When a bilayer with MoSe2 on top of Mo0.75W0.25Te2 is calculated with r2SCAN+rVV10 with HSE06 band edges (remark: this method failed a lab check: barrier for holes), the hole barrier from the lower sheet into the upper is 0.554 eV.
We ran r²SCAN on Te_Si at the TiN(001)/Si(001) interface (incorporated dose: 0.67x10^14 at/cm2) (remark: an idealized interface; this method failed its lab check) and found that its shift of the electron barrier (doped less clean) is 0.02 eV.
When Zr0.7Nb0.3O2.15/GaN is calculated with r2SCAN with hybrid band edges (remark: a learned potential made the glass), the hole barrier is 1.055 eV.
We ran r2SCAN+rVV10 on bilayer Zr2PS2 and found that its normal stiffness is 62.1 GPa/nm, its shear stiffness is 16.7 GPa/nm and its gap between the layers' outermost nuclei is 2.942 Å.